Calculated properties

| Compound | Symmetry | Case | Functional | Remark | Result |
|---|---|---|---|---|---|
| TiPo | P63/mmc | (11-20) surface, 5.6 Å film | HSE06 | doubtful: it includes the strain energy of another functional's geometry | surface energy 0.40 J/m² |
| PdAu6In | Fmmm | - | PBEsol | - | mean density of states in a window of roughly ±0.4 eV centred on EF 0.340 states/eV per atom |
| Ba4BiI5 | Immm | neutral barium vacancy defect (7-fold site), 30 atoms per supercell | r2SCAN | - | mean radial shift ⟨Δr⟩ of the defect's first neighbours (negative if inward) 0.244 angstrom; largest host-atom relaxation distance 0.530 angstrom |
| ordered Ta0.5Nb1.5C(1 0 0) | Pmn2_1 | 9.2 Å thick layer | LDA | doubtful: it includes the strain energy of another functional's geometry | surface energy 3.69 J/m² |
| BaAg12 | C2/m | - | r2SCAN | - | cell length a 11.11 angstrom; b lattice parameter 9.610 angstrom; lattice parameter c 5.579 angstrom |
| Sc4FeCo3(1 0 0) | I4/mmm | 4.3 Å thick layer | HISS | - | mean density of states in a window of roughly ±0.2 eV centred on EF 0.445 states/eV per atom; spin polarization ratio near the Fermi energy 8.42 %; largest on-site spin moment 3.056 μB |
| ZnSnO3 | R32 | neutral native tin interstitial, 40 atoms per supercell, pure elements as reference | HSE06 | doubtful: it includes the strain energy of another functional's geometry | formation enthalpy 6.52 eV |
| CrCo3(1 0 0) | I4/mmm | 5.2 Å thick layer | PBEsol | doubtful | surface energy 3.53 J/m² |
| LaScPd2Ga2 | P-3m1 | - | r2SCAN+SOC | - | cell volume per atom 20.1 A^3/atom |
| BaAgAsTe3 | P21/m | - | PET-OMAD-S (machine-learned potential) | without LO-TO splitting | highest phonon wavenumber at q = 0 (without LO–TO splitting) 168 cm⁻¹ |
| Ga3PAs2(1 0 0) | C2 | 11.8 Å thick layer | LDA | doubtful: it includes the strain energy of another functional's geometry | surface energy 0.88 J/m² |
| Ti2AlN | P63/mmc | (10-10) surface, 12.8 Å film | LDA | - | electron work function 3.71 eV |
| MoGeSi(1 0 0) | P4/nmm | 5.1 Å thick layer | r2SCAN | - | average nearest-neighbor distance 2.511 angstrom; film thickness (nucleus to nucleus) 3.496 angstrom; shortest interatomic distance 2.444 angstrom |
| BaMgO2(1 0 0) | P4/nmm | 7.8 Å thick layer | HSE06 | - | valence band maximum below the vacuum level 4.78 eV |
| Hf2Zr2VS10 | C2/m | neutral Hf-on-Zr antisite, 30-atom cell, from the pure elements | HSE06+D3(BJ) | doubtful: it includes the strain energy of another functional's geometry | formation enthalpy 0.20 eV |
| Ca2YGa6 | P6/mmm | - | LDA | doubtful | mean density of states in a window of roughly ±0.2 eV centred on EF 0.480 states/eV per atom |
| Ba2CuO3 | Immm | - | r2SCAN+SOC | doubtful: a missing or small moment may come from starting with too little spin, or none | mean density of states in a window of roughly ±0.4 eV centred on EF 0.123 states/eV per atom |
| Cd6S5Se | Cm | neutral cadmium vacancy defect (site 3 of 6), 36 atoms per supercell | LDA | doubtful | total magnetic moment per cell 0.485 μB; largest on-site spin moment 0.054 μB |
| Zr4GeC2As | - | (11-20) film, ≈8 Å thick, Zr → Sc substitution at the outermost Zr sites | HSE06 | - | electron work function 3.15 eV |
| AgCu3 | P4/mmm | (110) surface, 5.7 Å film | EAM (force field) | - | surface energy 1.17 J/m² |
| Sr2CrN3(0 0 1) | P-1 | 12.1 Å thick layer | r2SCAN+rVV10 | - | valence band maximum below the vacuum level 3.36 eV |
| Cu7BiO12 | Im-3 | neutral Cu vacancy (4-fold site), 40-atom cell, from the pure elements | BEEF-vdW | doubtful: it includes the strain energy of another functional's geometry | formation enthalpy 4.25 eV |
| GaAl4BN6 | P3 | - | evGW0@r2SCAN | - | computed widest band gap in the vicinity of the Fermi level 5.830 eV; computed E_LUMO − E_HOMO 5.830 eV |
| Hf2ZrNbS8 | P-3m1 | P substituting for S (site 1 of 4), 1 in 24 | r2SCAN+D3(BJ) | - | substitutional energy 2.91 eV |